Computed values

[TASK] monoclinic lithium vanadium fluoride LiVF6 (space group C2/m, No. 12): calculated smallest direct gap = 3.849 eV
[HSE] orthorhombic Ga3AlPAs3 (space group Amm2, No. 38): calculated smallest direct gap = 1.734 eV
[GW (G0W0@HSE06)] orthorhombic LiO2Cl (space group Cmcm, No. 63), pressurized to 2 GPa: calculated smallest direct gap = 7.603 eV
[HSE] rhombohedral In7PAs6 (space group R3m, No. 160), ε_[11-20] = -1%, uniaxial: calculated smallest direct gap = 0.447 eV, elastic strain energy = 0.747 meV atom⁻¹, uniaxial stress σ (positive in tension) = -0.852 GPa
[r²SCAN] orthorhombic hafnium titanium zirconium oxide HfTi2ZrO8 (space group Imm2, No. 44): calculated smallest direct gap = 2.906 eV
[r²SCAN] rhombohedral barium strontium telluride Ba4SrTe5 (space group R-3m, No. 166): calculated smallest direct gap = 2.424 eV
[HSE12+SOC] monoclinic barium strontium lanthanum selenide BaSrLa2Se6 (space group Cm, No. 8): calculated smallest direct gap = 3.392 eV
[r²SCAN] tetragonal silver lanthanum titanium oxide AgLaTiO4 (space group P4/nmm, No. 129): calculated smallest direct gap = 1.534 eV